Computed values

MgZnHf₂O₆ (R3) by LDA → calculated Eg 4.54 eV
GeSi₁₁ (P4̄m2), under biaxial strain of +2.4% in the (001) plane by HSEsol (remark: doubtful: the step to a band edge, which was taken from another method's bands, may not hold here) → calculated Eg 0.68 eV
In₂GaAlSb₄ (Pmm2), under biaxial strain of +2% in the (001) plane by revTPSS → calculated Eg 0.19 eV
Ni₃Cu₃Sn₂ (Amm2), under biaxial strain of -4.5% in the (001) plane by PBEsol → calculated Eg 0.00 eV
HfZr3O8 (Amm2) by PBE0@PBE → calculated Eg 6.86 eV
ordered Sb₂S₁.₅Te₁.₅ (C2/m), under biaxial strain of +1% in the (001) plane by r2SCAN+D3(BJ) → calculated Eg 0.00 eV
ordered Ga₀.₅Al₀.₅Sb (P3m1) by GW (G0W0@PBE) → calculated Eg 0.74 eV
Al₃NPSb (Cm) by r2SCAN → calculated Eg 0.00 eV